First-principles data

When rhombohedral Ca1 Ge1 O8 S2 (R-3m, rhombohedral) is calculated with EV93, the electron effective mass is 0.60 m_e.
We ran PBEsol+SOC on SiSn (F-43m) (-0.75% biaxial strain in the (111) plane) and found that its electron effective mass is 0.13 m_e.
We ran DFT-HSE06 on monoclinic Cd1 Cs2 H1 Sb1 (P2_1/m, monoclinic) (same cell size and shape as Cs2CdAsH) and found that its electron effective mass is 0.52 m_e.
When Cd5SeTe4 (I-4) (+2.25% shear strain between [110] and [001]) is calculated with DFT (LDA), the electron effective mass is 0.04 m_e.